crystal	system	functional	remark	thermodynamic transition level ε(+2/0) relative to the valence band maximum of amorphous HfO2 [eV]
interstitial O near the interface of amorphous HfO2 on amorphous SiO2	1.0 Å into the amorphous HfO2 from interface 2, bonded to 2 Hf + 1 O at charge +2, bonded to 2 Hf + 1 Si at charge -2	HISS	one site in one model; the defect moves or rebonds away from this site; the same calculation in HSE06 missed its lab check	1.51